Simulation summary

Compound & Functional & Result \\
\hline
In-doped a-Ti$_{0.50}$Si$_{0.50}$/Si contact sample 19 (dopant on Si site 4, layer 2, coordination: 1 Ti + 4 Si) & r²SCAN (VASP, relaxed, spin orbit: False) & segregation energy from the bulk -1.14 eV; shift of the electron barrier 0.316 eV; volume added by the dopant 7.42 Å³ \\
antimony impurity on germanium site 4 (4 adjacent Ge) in atomic plane 2 of sample 15 of an amorphous Ti$_{0.50}$(Si,Ge)0.50 contact to Si$_{0.5}$Ge$_{0.5}$ & r²SCAN (VASP, relaxed, force limit: 0.01, spin orbit: False) & segregation energy from the bulk -0.969 eV; shift of the electron barrier -0.570 eV; volume added by the dopant 6.42 Å³ \\
Σ = 7 (0001) twist boundary in ruthenium with O occupying interstice 1 and S replacing the Ru atom at the roomy site & r²SCAN (CP2K, on a learned potential's structure) & specific resistance 0.6325 fΩ m² \\
Al hopping along O-Si⁴⁺-O at a Si(111)/SiO2 interface, model A (around 9: Si-O-Si 133° and 132°) & PET-MAD (a learned potential) & formation energy relative to the atom in crystalline Si 1.91 eV; energy change in the hop 0.448 eV \\
(11$\bar{2}$2) GB in Ru with B inserted in interstice 1 & PET-MAD (a learned potential) & segregation energy per defect -1.71 eV; boundary energy -0.618 J/m²; excess volume 0.270 Å \\
C-doped a-Ti$_{0.62}$(Si,Ge)0.38/Si$_{0.5}$Ge$_{0.5}$ contact sample 1 (dopant on Si site 2, plane 4, coordination: 2 Ge + 2 Si) & r²SCAN (VASP, relaxed) & segregation energy from the bulk -0.0446 eV; shift of the electron barrier 0.028 eV; volume added by the dopant -14.6 Å³ \\
Σ13(134) boundary of Cu with O segregated to the spacious substitutional site and the compact lattice site left vacant & LDA (CP2K, unrelaxed, minimal basis) & specific resistance 0.7757 fΩ m² \\
Σ5 (310) boundary in copper & LDA (Quantum ESPRESSO, on a learned potential's structure) & boundary energy 1.06 J/m² \\
O-covered Re–Ir–Re(0001) surface under a strain of +5% & PET-MAD (a learned potential) & O adsorption energy at 1/4 ML -5.03 eV; O adsorption energy from 1/4 to 1/2 ML -4.90 eV; O adsorption energy from 1/2 to 1 ML -4.08 eV; upright O vibration at 1/4 ML 489 cm⁻¹ \\
sample 7 of the Si/amorphous Ti$_{0.50}$Si$_{0.50}$ junction with Si replaced by B at site 11 of the film (neighbour shell of 7 Ti and 2 Si) & PET-MAD (a learned potential, unrelaxed) & segregation energy from the bulk -0.674 eV \\
Σ3(112) Cu grain boundary co-doped with C and O at interstitial positions 1 and 2 respectively & PET-MAD (a learned potential) & segregation energy per defect -0.403 eV; boundary energy -0.171 J/m²; excess volume 0.790 Å \\
Sb substituting for Ge in plane 4 (site 1, 4 Ge neighbors) at the a-Ti$_{0.50}$Ge$_{0.50}$/Ge interface, sample 1 & a tunnelling model on r²SCAN (VASP, relaxed, k points: 4, spin orbit: False) & log10 of the contact resistivity in Ω cm² -9.60 \\
a-Ti$_{0.33}$(Si,Ge)0.67/Si$_{0.5}$Ge$_{0.5}$ contact sample no. 3 with P_Ge at film site no. 5 (3 Ti + 2 Si coordination) & r2SCAN & volume added by the dopant -2.53 Å³; energy left once the dopant is taken out 2e-05 eV; volume change left once the dopant is taken out, in size 0.094 Å³ \\
a Σ5(310) grain boundary in W with Si for its tight atom & LDA (CP2K, unrelaxed, basis: double-ζ polarised) & specific resistance 2.029 fΩ m² \\
a-Ni$_{0.50}$(Si,Ge)0.50/Si$_{0.5}$Ge$_{0.5}$ contact sample #4 with Si-site P (plane 2, site #4, neighbors 1 × Ni, 2 × Ge, 2 × Si) & a tunnelling model on r²SCAN (our DFT code, on VASP's structure) & log10 of the contact resistivity in Ω cm² -9.08 \\
O-covered Fe–Ag–Fe(110) surface under a strain of +7% & r²SCAN (VASP) & O adsorption energy at 1/4 ML -4.18 eV; O adsorption energy from 1/4 to 1/2 ML -3.33 eV; O adsorption energy from 1/2 to 1 ML -1.54 eV; upright O vibration at 1/4 ML 291 cm⁻¹ \\